Computed values

Task: estimate the DFT-r2SCAN result for the (010) TaCo$_{6}$Al$_{5}$ surface [#65] (18.3 Å film) (remark: doubtful).
Answer: workfunction 4.8 eV

Task: estimate the DFT-r2SCAN result for SrFeO2Cl [C2/m] (remark: not the ground state).
Answer: cell length a 10.08 Å, b 3.936 Å and c 9.358 Å

Q: What does DFT-r2SCAN give for a neutral Ge vacancy defect (site 2 of 2) in YGe$_{2}$TaO$_{8}$ [#119] (36-atom cell)?
A: The total spin moment per cell is 4 Bohr magnetons and the maximum atom-resolved spin moment is 0.692 Bohr magnetons.

Task: estimate the DFT-r2SCAN result for InAg3Ga4S8 [P4/m].
Answer: formation energy from the elements -0.6 eV/atom

Q: What does SevenNet-l3i5+D3(BJ) (machine-learned potential) give for ordered MgGe$_{0.5}$Si$_{0.5}$O$_{3}$ [#14]?
A: The formation energy from the elements is -2.4 eV/atom.

Q: What does rev-vdW-DF2 give for Ta2Se3S3 [Pm]?
A: The near-Fermi-level density of states (DOS, window half-width ≈ 0.4 eV) is 0.182 states/eV per atom and the mixing energy relative to TaSe$_{3}$ and TaS$_{3}$ in the P21/m structure is 9.292 meV per atom.

Q: What does optB88-vdW give for the (010) SrAgCrTe$_{3}$ surface [#11] (8.4 Å film) (remark: doubtful: it includes the strain energy of another functional's geometry)?
A: The γ$_{surf}$ is 0.7 J/m2.

Task: estimate the DFT-HSE06 result for the (11-20) LiMgH$_{3}$ surface [#148] (5.0 Å film).
Answer: CBM depth below vacuum 1.7 eV

Task: estimate the DFT (LDA) result for a neutral As vacancy defect (site 3 of 4) in Al$_{3}$PAs$_{2}$ [#6] (48-atom cell, from the pure elements) (remark: doubtful: it includes the strain energy of another functional's geometry).
Answer: defect formation energy 4.3 eV

Task: estimate the r2SCAN-L result for Y2TaNbSi2 [P-4m2].
Answer: near-Fermi-level density of states (DOS, window half-width ≈ 0.4 eV) 0.759 states/eV per atom

Task: estimate the DFT-r2SCAN result for the (11-20) HgP$_{2}$ surface [#194] (6.6 Å film) (remark: doubtful).
Answer: near-Fermi-level density of states (DOS, window half-width ≈ 0.2 eV) 0.359 states/eV per atom

Task: estimate the BLYP result for Br-site Te in ordered FrCl$_{0.25}$Br$_{0.75}$ [#221] (1 in 12).
Answer: total spin moment per cell 0.998 Bohr magnetons and maximum atom-resolved spin moment 0.422 Bohr magnetons

Task: estimate the PBEsol+DMFT result for Al-site Cu (next to 6 Al and 8 Ru) in Ru$_{2}$Al$_{3}$ [#139] (1 in 15).
Answer: long-time d-shell moment in the paramagnet (maximum over sites) 0.014 Bohr magnetons and highest instantaneous on-site magnetic moment of the d electrons 1.382 Bohr magnetons

Task: estimate the DFT-PBEsol result for the (0001) rhombohedral SmOF surface (12.8 Å film).
Answer: workfunction 5.0 eV

Task: estimate the DFT-PBEsol result for a neutral native Ac interstitial in Ac$_{4}$CoCl$_{5}$ [#12] (30-atom cell, from the pure elements).
Answer: defect formation energy 1.4 eV

Q: What does HSEsol give for VCd$_{3}$Ga$_{3}$ [#166]?
A: The calculated bandgap is 0.0 eV.

Q: What does DFT-r2SCAN give for a Pd substitutional in bcc Cr (1 in 32) (remark: doubtful)?
A: The spin polarization near the Fermi level is 38.84 %, the total spin moment per cell is 4.687 Bohr magnetons and the maximum atom-resolved spin moment is 2.754 Bohr magnetons.

Q: What does DFT-r2SCAN give for ScNi [#221]?
A: The near-Fermi-level density of states (DOS, window half-width ≈ 0.2 eV) is 0.640 states/eV per atom and the mean carrier speed at the Fermi energy is 6.237 10⁵ m/s.

Q: What does DFT-r2SCAN give for Ni-site Zr in wolframite-type NiMoO$_{4}$ [#13] (1 in 4) (remark: not the ground state)?
A: The ΔE$_{sub}$ is -5.4 eV.

Q: What does DFT-r2SCAN give for the (110) AcOH surface [#216] (4.1 Å film)?
A: The calculated direct band gap is 3.659 eV.

Task: estimate the DFT-HSE06 result for As-site Ge (site 3 of 3) in Al$_{6}$As$_{5}$Sb [#115] (1 in 20) (remark: doubtful: it includes the strain energy of another functional's geometry).
Answer: ΔE$_{sub}$ 2.4 eV

Task: estimate the SevenNet-0 (machine-learned potential) result for Mn-site Re in Y$_{3}$Mn$_{2}$Ni$_{7}$ [#12] (1 in 6).
Answer: ΔE$_{sub}$ 0.0 eV

Q: What does DFT-PBEsol give for a neutral Mg vacancy defect in Ba$_{3}$CaMg [#63] (30-atom cell)?
A: The near-Fermi-level density of states (DOS, window half-width ≈ 0.4 eV) is 1.469 states/eV per atom.

Q: What does PET-MAD-S 1.6 (machine-learned potential) give for the (100) surface of Sr2Ag2In [C2/c] (5.1 Å film)?
A: The γ$_{surf}$ is 0.6 J/m2.